Simulation summary

[TASK] tetragonal Cu2ZnSiTe4 (space group I-4, tetragonal): calculated difference between the minimum direct gap and the fundamental gap with the TASK functional = 0.21 eV
[TASK] stannite Ag2CdGeSe4 (space group I-42m, tetragonal): calculated difference between the minimum direct gap and the fundamental gap with the TASK functional = 0.00 eV
[TASK] monoclinic In(TeO3)F (space group P21/m, monoclinic): calculated difference between the minimum direct gap and the fundamental gap with the TASK functional = 0.06 eV
[TASK] tetragonal barium titanate (space group P4mm, tetragonal): calculated difference between the minimum direct gap and the fundamental gap with the TASK functional = 0.48 eV
[TASK] triclinic Sr3Ga2O6 (space group P1, triclinic): calculated difference between the minimum direct gap and the fundamental gap with the TASK functional = 0.00 eV
[TASK] monoclinic InGa2P3 (space group Cc, monoclinic): calculated difference between the minimum direct gap and the fundamental gap with the TASK functional = 0.04 eV
[TASK] tetragonal Ag2GaBO4 (space group I-4, tetragonal): calculated difference between the minimum direct gap and the fundamental gap with the TASK functional = 0.34 eV
[TASK] orthorhombic Ca4Ti3O10 (space group Pbca, orthorhombic): calculated difference between the minimum direct gap and the fundamental gap with the TASK functional = 0.04 eV
[TASK] Cs2SeS (space group Imm2): calculated difference between the minimum direct gap and the fundamental gap with the TASK functional = 0.20 eV